DFT results

reaction 3/2 Zn(C2H5)2(g) + RuOF4(g) → Ru(s) + 3/2 ZnF2(g) + 1/2 CF2O(g) + 5/2 C2H6(g) + 1/2 CO(g) by optB88-vdW//rev-vdW-DF2 (remark: this method missed its lab check, putting depositions too far uphill) -> electronic reaction energy -5.02 eV, reaction free energy with each gas at 1 bar (200 °C) -6.53 eV, reaction free energy with each gas at 1 bar (300 °C) -6.83 eV, reaction free energy with each gas at 1 bar (400 °C) -7.12 eV
reaction 1/2 [RhCl(CO)2]2(g) + HCHO(g) → Rh(s) + 3 CO(g) + 1/2 H2(g) + HCl(g) by r2SCAN+rVV10//rev-vdW-DF2 (remark: this method missed its lab check, putting depositions too far uphill) -> electronic reaction energy 2.21 eV, reaction free energy with each gas at 1 bar (200 °C) -0.02 eV, reaction free energy with each gas at 1 bar (300 °C) -0.43 eV, reaction free energy with each gas at 1 bar (400 °C) -0.83 eV
reaction Mo(acac)3(g) + 9 O2(g) → Mo(s) + 9 CO2(g) + 6 CO(g) + 21/2 H2(g), acac: acetylacetonate by rev-vdW-DF2 (remark: this method missed its lab check, putting depositions too far uphill) -> electronic reaction energy -24.85 eV, reaction free energy with each gas at 1 bar (200 °C) -36.81 eV, reaction free energy with each gas at 1 bar (300 °C) -38.85 eV, reaction free energy with each gas at 1 bar (400 °C) -40.90 eV
the reaction Ir(C2H4)2(acac)(g) + 47/2 O3(g) → Ir(s) + 9 CO2(g) + 47/2 O2(g) + 15/2 H2O(g), acac: acetylacetonate by r2SCAN+rVV10//rev-vdW-DF2 (remark: this method missed its lab check, putting depositions too far uphill) -> electronic reaction energy -91.49 eV, reaction free energy with each gas at 1 bar (200 °C) -101.78 eV, reaction free energy with each gas at 1 bar (300 °C) -104.00 eV, reaction free energy with each gas at 1 bar (400 °C) -106.16 eV